Calculations on Y on Hf's site in HfZrO4 (Pc) (polar orthorhombic phase, Hf and Zr in alternate (001) planes, charge 0, spin 1/2, about C1 symmetry, nucleus: Y with 7 O at 2.15 to 2.43 Å, part of the defect, 4.66 Å from the atom with the most spin) with HSE06 hybrid DFT (remark: a lower, rearranged state exists; the defect's images may have set the spin's place; the isotropic part lacks core polarization) yield a principal ⁸⁹Y hyperfine value (smallest in size) of -1.36 MHz, a principal ⁸⁹Y hyperfine value (middle in size) of -1.38 MHz and a principal ⁸⁹Y hyperfine value (largest in size) of -5.76 MHz.